DFT results

formula	system	functional	remark	adsorbate binding energy Eb (more negative = stronger binding) [eV]
HNMe2 adsorbed on α-cristobalite SiO2(101) with 4.9 single silanols per nm²	non-dissociative adsorption, θ = 0.61 nm⁻²	ωB97M-V//r2SCAN+rVV10	the same calculation in r2SCAN+rVV10 missed its lab check	-0.80